DFT results

| crystal | case | functional | remark | energy of dissociation at 0 K [eV] |
|---|---|---|---|---|
| gas-phase dissociation SiCl3(hfac)⁻ → SiCl2(hfac) + Cl⁻ | hfac: hexafluoroacetylacetonato | ωB97M-V//ωB97X-D3(BJ) | not checked against measurements | 1.72 |
| gas-phase dissociation Co(SiH3)(CO)4⁻ → Co(SiH3)(CO)3⁻ (rearranged) + CO | - | ωB97M-V//ωB97X-D3(BJ) | not checked against measurements; the double hybrid and the other functionals disagree | 0.11 |
| gas-phase dissociation Pd(NH2)(hfac)⁻ → Pd(NH2) + hfac⁻ | hfac: hexafluoroacetylacetonato | ωB97M-V//ωB97X-D3(BJ) | not checked against measurements | 1.53 |
| gas-phase dissociation BMe2(NC4H8)⁺ → BMe2 + NC4H8⁺ (rearranged) | ligand: pyrrolidino | ωB97M-V//ωB97X-D3(BJ) | not checked against measurements | 2.38 |
| gas-phase dissociation SePhCl⁻ → SeCl + Ph⁻ | - | ωB97M-V//ωB97X-D3(BJ) | not checked against measurements | 3.67 |
| gas-phase dissociation GaMe2(NiPr2)⁺ → GaMe2 + NiPr2⁺ (rearranged) | - | ωB97M-V//ωB97X-D3(BJ) | not checked against measurements | 0.93 |
| gas-phase dissociation CoCp(chd)⁺ → CoCp + chd⁺ | chd: 1,3-cyclohexadiene | ωB97M-V//ωB97X-D3(BJ) | not checked against measurements; the double hybrid and the other functionals disagree | 3.90 |
| gas-phase dissociation Cr(CO)4(PMe3)⁻ → Cr(CO)3(PMe3)⁻ + CO | - | ωB97M-V//ωB97X-D3(BJ) | not checked against measurements; a ground state's spin is unsure | 2.15 |
| the gas-phase dissociation As(OH)(OiPr)2⁺ → As(OH)(OiPr)⁺ + OiPr | - | ωB97M-V//ωB97X-D3(BJ) | not checked against measurements | 1.47 |
| gas-phase dissociation Cr(CO)5(CNMe)⁺ → Cr(CO)4(CNMe)⁺ + CO | CNMe: methyl isocyanide | ωB97M-V//ωB97X-D3(BJ) | not checked against measurements; far from the other functionals; the double hybrid and the other functionals disagree; a ground state's spin is unsure | 1.22 |
| gas-phase dissociation CoCp(py)⁻ → CoCp⁻ + pyridine | py: pyridine | ωB97M-V//ωB97X-D3(BJ) | not checked against measurements; spin-contaminated; a structure keeps a stray imaginary mode | 1.35 |
| gas-phase dissociation SbCl3(SMe2)⁻ → SbCl2(SMe2) + Cl⁻ | - | ωB97M-V//ωB97X-D3(BJ) | not checked against measurements | 1.52 |
| gas-phase dissociation CoCp(NCMe)⁺ (rearranged) → Co(NCMe) + Cp⁺ | NCMe: acetonitrile | ωB97M-V//ωB97X-D3(BJ) | not checked against measurements; a ground state's spin is unsure; spin-contaminated | 6.36 |
| gas-phase dissociation Ti(C5Me5)H3⁺ (rearranged) → TiH3 + C5Me5⁺ | - | ωB97M-V//ωB97X-D3(BJ) | not checked against measurements | 3.57 |
| gas-phase dissociation Pt(OH)(dmap)⁺ → Pt(OH) + dmap⁺ (rearranged) | dmap: 1-dimethylamino-2-propoxo | ωB97M-V//ωB97X-D3(BJ) | not checked against measurements | 1.12 |
| the gas-phase dissociation MnCp(CO)2(N2)⁺ → MnCp(CO)2⁺ + N2 | - | ωB97M-V//ωB97X-D3(BJ) | not checked against measurements; the double hybrid and the other functionals disagree; a ground state's spin is unsure | 0.42 |